formula	case	method	remark	C 1s XPS chemical shift vs. the equivalent site in the defect-free crystal [eV]	C 1s BE shift referenced to the mean over C sites in the pristine host [eV]
4H-CSi	complex of C-site O and Si-site Mg, 4H polytype, charge 0, on the Si site with 4 C at 1.88 to 1.89 Å and the C site with 4 Si at 1.88 to 1.90 Å, atom: C with 3 Si at 1.80 to 1.82 Å and 1 Mg at 2.06 Å, 2.1 Å from the defect	HSE06 ΔSCF on r2SCAN geometries	such values missed their lab check	-1.27	-1.29